| Formula | Symmetry | Theory | Result |
|---|---|---|---|
| monoclinic Pd$_{5}$Pt$_{2}$Au$_{5}$ intermetallic | C2/m, #12 | r²SCAN | ε″ (interband, 3 eV) 11; ε″ (interband, 5 eV) 4.9 |
| orthorhombic silver manganese gold oxide (AgMnAuO$_{4}$) | Imma, #74 | r²SCAN+U | net magnetic moment μ 0.00 μB/atom |
| rhombohedral yttrium molybdenum fluoride (YMoF$_{6}$) | R-3, #148 | r²SCAN+U | volume 17.9 A^3/atom |
| tetragonal potassium barium tantalum oxide (K$_{2}$BaTa$_{2}$O$_{7}$) | I4/mmm, #139 | r²SCAN | second-order elastic constant C$_{11}$ 297 GPa; second-order elastic constant C$_{12}$ 59.8 GPa; second-order elastic constant C$_{13}$ 49.5 GPa; second-order elastic constant C$_{33}$ 141 GPa; second-order elastic constant C$_{44}$ 31.9 GPa; second-order elastic constant C$_{66}$ 86.4 GPa |